First-principles data

formula  system  method  remark  log₁₀(k/s⁻¹) at 200 °C  log₁₀(k/s⁻¹) at 300 °C  log₁₀(k/s⁻¹) at 400 °C
inward diffusion of S at the Cu(100) surface  1.7 S atoms/nm², from its most stable site on the surface to that 2.15 to 4.3 Å deep  rev-vdW-DF2 + harmonic transition-state theory  not checked against measurements; the saddle leads to a state with a displaced host atom  -32.8  -24.9  -19.3
O diffusion into the Rh(111) surface  8 O adatoms per cell (14.2 per nm²), the least tightly bound one going from its lowest-energy adsorbed state to its lowest-energy absorbed state up to 2.15 Å deep, the rest staying on the surface  RPBE + harmonic transition-state theory on rescaled rev-vdW-DF2 geometries and vibrations  not checked against measurements; the saddle leads to a state with a displaced host atom  -13.3  -8.6  -5.4
diffusion of subsurface F toward the Mo(111) surface  least strongly bound atom of the F adlayer (5.8 nm⁻², 3 per cell), from its lowest-energy site within 2.15 Å below the surface to its lowest-energy adsorption site, other adatoms remaining on the surface  rev-vdW-DF2 + harmonic transition-state theory  not checked against measurements; a lower route may have been missed  10.2  10.7  11.0
inward diffusion of N at the Si/Ti-terminated Ti5Si3(0001) surface  2.1 N atoms/nm², from its most stable site up to 2.15 Å deep to that 2.15 to 4.3 Å deep  BEEF-vdW + harmonic transition-state theory on rescaled rev-vdW-DF2 geometries and vibrations  not checked against measurements  -22.4  -16.2  -11.9